Computed values

Within AM05, HfPbGe2O8 (P2/m) is found to have a mh* (harmonic average over directions) of 1.562 m_e.